Computed values

When electrons in Hf2Se3S3 (Pm) is calculated with r²SCAN with spin–orbit coupling (remark: The undoped crystal's own electrons and holes change the coefficient by 10 μV/K or more up to 10¹⁹ per cm³ at 900 K, and the second set's often at heavier doping and lower temperature too. Those values hang on the gap, and on giving electrons and holes the same relaxation time. r2SCAN usually makes a gap too narrow. HSE06 gives these bands a gap of 1.21 eV), the Seebeck coefficient (1e+18 cm⁻³ doping, 900 K) is -260 μV/K, the Seebeck coefficient (1e+19 cm⁻³ doping, 900 K) is -488 μV/K, the Seebeck coefficient (1e+20 cm⁻³ doping, 900 K) is -319 μV/K and the Seebeck coefficient (1e+21 cm⁻³ doping, 900 K) is -127 μV/K.

When Li2BeSiO4 (Pc) is calculated with DFT (r2SCAN), the Si–O nearest-neighbor distance is 1.63 Å, the Be–O nearest-neighbor distance is 1.64 Å and the Li–O nearest-neighbor distance is 1.93 Å.